Computed values

When tetragonal Cs5ClBr4 [I4/m] is calculated with PBEsol, the lowest optical phonon at the zone centre (negative if imaginary) is 32.46 cm⁻¹ and the mean electronic relative permittivity is 2.625.